| Crystal | Space group | Method | Bulk modulus [GPa] |
|---|---|---|---|
| PbBa₂F₆ | Immm | PBEsol | 67 |